DFT results

Crystal  Case  Functional  Remark  Result
cyclo[CCHCH₂CHCHCH]* → cyclo[CCHCHCHCHCH]* + H* on Co(0001)  -  harmonic transition-state theory on RPBE//rev-vdW-DF2  -  log10 k_fwd (s⁻¹) at 200 °C 5.8; log10 k_fwd (s⁻¹) at 300 °C 7.1; log10 k_fwd (s⁻¹) at 400 °C 8.1; log₁₀(k_−1/s⁻¹), reverse step, per site with θ = 1 for each reacting adsorbate, T = 300 °C 2.9
*CH₃C + *O → *CH₂C + *OH on Cu(111)  -  harmonic transition-state theory on r2SCAN+rVV10//rev-vdW-DF2  the same calculation in rev-vdW-DF2 missed its lab check on barriers  log10 k_fwd (s⁻¹ per site, unit coverages) at 200 °C 4.2; log10 k_fwd (s⁻¹ per site, unit coverages) at 300 °C 5.6; log10 k_fwd (s⁻¹ per site, unit coverages) at 400 °C 6.7; log₁₀(k_−1/s⁻¹), reverse step, per site with θ = 1 for each reacting adsorbate, T = 300 °C 2.0
the reaction CHOH* → CH* + OH* on Ru(0001)  -  harmonic transition-state theory on RPBE//rev-vdW-DF2  -  log10 k_fwd (s⁻¹) at 200 °C 10.3; log10 k_fwd (s⁻¹) at 300 °C 10.8; log10 k_fwd (s⁻¹) at 400 °C 11.3; log₁₀(k_−1/s⁻¹), reverse step, per site with θ = 1 for each reacting adsorbate, T = 300 °C 0.4
SiClOH(ads) → OH(ads) + SiCl(ads) on Mo₅Si₃(110) with Si termination  -  harmonic transition-state theory on rev-vdW-DF2  this method missed its lab check on barriers  log10 k_fwd (s⁻¹) at 200 °C 3.1; log10 k_fwd (s⁻¹) at 300 °C 4.7; log10 k_fwd (s⁻¹) at 400 °C 5.9; log₁₀(k_−1/s⁻¹), reverse step, per site with θ = 1 for each reacting adsorbate, T = 300 °C 7.0
breakdown of CHCO already adsorbed on rhodium (211) into CH* and CO*  -  harmonic transition-state theory on optB88-vdW//rev-vdW-DF2  the same calculation in rev-vdW-DF2 missed its lab check on barriers  log10 k_fwd (s⁻¹) at 200 °C 7.1; log10 k_fwd (s⁻¹) at 300 °C 8.3; log10 k_fwd (s⁻¹) at 400 °C 9.1; log₁₀(k_−1/s⁻¹), reverse step, per site with θ = 1 for each reacting adsorbate, T = 300 °C -0.2
dissociation of adsorbed SiHF₂ into adsorbed SiF₂ and an adsorbed H atom on Si-terminated IrSi(011) (axes b < a < c)  -  harmonic transition-state theory on RPBE//rev-vdW-DF2  the barrier may be far too high, as the path may not begin at the reactant's lowest pose  log10 k_fwd (s⁻¹) at 200 °C 7.5; log10 k_fwd (s⁻¹) at 300 °C 8.3; log10 k_fwd (s⁻¹) at 400 °C 8.9; log₁₀(k_−1/s⁻¹), reverse step, per site with θ = 1 for each reacting adsorbate, T = 300 °C 6.2
SiI₂(ads) → SiI(ads) + I(ads) on Si-terminated C54-phase TiSi₂(111)  -  harmonic transition-state theory on rev-vdW-DF2  this method missed its lab check on barriers  log10 k_fwd (s⁻¹) at 200 °C 8.3; log10 k_fwd (s⁻¹) at 300 °C 9.1; log10 k_fwd (s⁻¹) at 400 °C 9.6; log₁₀(k_−1/s⁻¹), reverse step, per site with θ = 1 for each reacting adsorbate, T = 300 °C 7.8; log10 of the reactive sticking coefficient at 300 °C 0.0
the reaction SiOCH(CH2N(CH3)2)(CH3)* → dmap* + Si* on Si-terminated NiSi2(111)  dmap: 1-dimethylamino-2-propoxide  harmonic transition-state theory on RPBE//rev-vdW-DF2  no saddle was found on the path  log10 k_fwd (s⁻¹) at 200 °C 12.5; log10 k_fwd (s⁻¹) at 300 °C 12.7; log10 k_fwd (s⁻¹) at 400 °C 12.9; log₁₀(k_−1/s⁻¹), reverse step, per site with θ = 1 for each reacting adsorbate, T = 300 °C 6.2